r2SCAN on r2SCAN+rVV10 geometries predicts that a surface N atom (bonded to 2 Si, and to Si of the adsorbate; 1.4 Å below the adsorbate-free surface's top heavy atom) beside the adsorbed product of the step N-H* + N-SiHCl2* → (N)2SiHCl* + HCl (earlier: SiHCl3 binds at N-H and loses Cl as HCl) on β-Si3N4(0001) with 6.0 NH2 and 6.0 NH per nm² (coverage 0.67 per nm²) (remark: the product may have lower forms) has a Bader charge of N (ground state) of -2.31 e and a Bader charge of N (with the core hole, counting its charge) of -1.72 e.